Simulation summary

formula; space group; system; method; remark; result
the gas-phase ion-pair formation e⁻ + LaH(iPr)2 → LaH(iPr)⁺ + iPr⁻ + e⁻; -; -; PBE0-D3(BJ)//ωB97X-D3(BJ); not checked against measurements; thermochemical onset at 0 K 7.76 eV
In2O3:Te (Ia-3, [Te] = 9.5×10²⁰ cm⁻³, 3.12% of In sites); -; ordered neutral dopants, site CN = 6 (O neighbors), undoped-host lattice (r2SCAN), site sym. 3, w/o SOC; r2SCAN; "not checked against measurements; another form is close in energy, and other methods may prefer it"; "calculated center of gravity of the in-gap impurity band relative to the valence-band maximum 1.00 eV; calculated energy of the in-gap impurity band bottom with respect to the valence band edge 0.72 eV; calculated maximum energy of the in-gap impurity band (IB), referenced to E_v 1.06 eV; electron occupancy of the impurity band in the bandgap 100 %; Te contribution to the impurity band in the band gap 23 %; weight of the in-gap impurity band on the neighbors of Te 57 %"
GaAlAs2 (space group P-4m2) in which Si replaces 6.25% of the Ga atoms (6.8×10²⁰ cm⁻³); -; ordered alloy, neutral dopants in a periodic supercell, undoped r2SCAN lattice parameters; r2SCAN; not checked against measurements; SOC-induced change in E_F − E_CBM (undoped host, rigid-band approximation, same electron concentration) -0.001 eV
the aqueous oxidation of the Si-Ge bond of SiH(GeH3)2-GeH3 (a cluster model of SiGe) by H2O2 with NH3; -; 3 further explicit waters, etchant at 1 mol/L, its parts already together, multistep oxidation; ωB97M-V/SMD//B3LYP-D4; "this method missed its lab check; ωB97M-V's barriers for Ge and SiGe are far above those from measured etch rates"; "effective activation Gibbs energy at 25 °C (maximum rise above the lowest preceding minimum, reactants included) 83.8 kJ mol⁻¹; per-bond log10 TST rate (rate in s⁻¹) for 1 M preassociated etchant at T = 25 °C -1.9"
HCOOH(ads) → HCO(ads) + OH(ads) on Mo(110) at an acac precoverage of 2.3 nm⁻²; -; 1.75 nm² cell, acac: acetylacetonate; harmonic transition-state theory on optB88-vdW//rev-vdW-DF2; "the same calculation in rev-vdW-DF2 missed its lab check on clean surfaces' barriers; the layer has a lower arrangement that the search missed"; "lg(k_fwd/s⁻¹) at 200 °C 7.2; lg(k_fwd/s⁻¹) at 300 °C 8.2; lg(k_fwd/s⁻¹) at 400 °C 9.0"
wurtzite AlN; P63mc; S on N's site next to Zr on Al's site, in its lowest form at each charge; HSE06; not checked against measurements; "relaxation volume at charge +1, Fermi level at the top of the valence band 21.3 Å3; relaxation volume of the defect with charge +1, electron chemical potential at the CBM 28.3 Å3; slope of defect formation energy vs. (001) biaxial tensile strain, charge state +1, Fermi level at VBM -396 meV/%; minimum ∂E_form/∂ε over orientations, uniaxial tension along [100] with lateral relaxation, charge state +1, Fermi level at E_v -162 meV/%; formation energy change per unit tensile strain under [100] uniaxial stress, highest value over orientations, q = +1, E_F at the valence band maximum -130 meV/%"
CH3CH(CH3)OH(ads) → CH3CH(CH3)O(ads) + H(ads) on acetylacetonate-covered Ir(111) (3.1 ligands/nm²); -; 1.61 nm² cell, acac: acetylacetonate; r2SCAN+rVV10//rev-vdW-DF2; "the same calculation in rev-vdW-DF2 missed its lab check on clean surfaces' barriers; the layer has a lower arrangement that the search missed; the search may have missed a lower arrangement of the layer; it binds differently on the clean surface; the clean surface's cell may differ in width"; change in transition-state energy from the clean surface, with both energies relative to the gas 0.56 eV
amorphous In-Ga oxide (In:Ga = 1:2); -; O atom (bonded to 1 In and 2 Ga at 1.88 to 2.15 Å), defect-free, quenched sample 3; r2SCAN with semicore states; "such values missed their lab check; a learned potential made the glass; the sign means little, as η is near 1"; ¹⁷O quadrupolar coupling constant C_Q 5.03 MHz
trivalent silicon defect bonded to three carbon atoms near the interface of SiO2 on the polar faces of 4H-SiC; -; 0.8 Å into the 4H-SiC from interface 1, the Si face, (0001), of 4H-SiC against SiO2, total charge 0, reaction: Si-H + H′2 → Si-H′ + HH′; HISS; "one path at one site in one model; an end point may not be fully relaxed; the products have a lower arrangement; the same calculation in HSE06 missed its lab check"; FS energy vs. lone neutral passivated center and H2(g) 0.16 eV
an extra C atom in amorphous Ti35Al15N50; -; mean over cells, no tunneling; r2SCAN + harmonic transition-state theory; "not checked against measurements; the glass itself settled at a saddle, which makes this unsure; a most stable site has a host atom moved to another place, and a lower one may have been missed; mostly host atoms move at a saddle, so the prefactor is poor; a site's energy may be too low, if the glass itself settled; an unconverged hop may be higher; the glass itself settled at a site, which makes this unsure; for H in metallic glasses such barriers are mostly above the measured ones; a learned potential made the glass; may be off by several orders of magnitude"; "decadic logarithm of the 25 °C diffusion constant in m²/s -65.9; decadic logarithm of the 100 °C diffusion constant in m²/s -54.0; decadic logarithm of the 400 °C diffusion constant in m²/s -32.9"
amorphous ternary oxide containing indium and zinc in a mole ratio of 5 to 1; -; "O atom (neighbours In at 2.07 Å (which has 5 O), In at 2.14 Å (5 O), In at 2.17 Å (6 O), In at 2.64 Å (6 O); 2.57 Å from the defect) at an O vacancy with one H 2.8 Å away (charge -1; as H on metal; the missing O was bonded to 3 In; the metals nearest to the vacant site are In at 1.5 Å, In at 1.9 Å, In at 2.3 Å, In at 2.8 Å and In at 3.4 Å)"; r2SCAN; "not checked against measurements; a learned potential made the glass; metals trap two of the electrons, and in HSE06 such forms are almost never as stable as charge +1; without the cell's charged background, about 0.2 eV higher per unit of positive charge; with the core hole its sign may differ"; "initial-state ΔBE(O 1s) vs. the O mean in the defect-free film -0.26 eV; defect-induced initial-state shift in the O 1s binding energy of the same atom -0.53 eV"
monoclinic Al7BN8; Cm; Ba atom occupying a B lattice site, chemically ordered alloy; r2SCAN with HSE06 band edges + a polaron self-interaction correction; "the host's gap may be too narrow; not converged with the cell's size; this method missed its lab check"; "acceptor ionization energy (0/-1) 1.21 eV; (0/-1) CTL below the CBM 3.88 eV"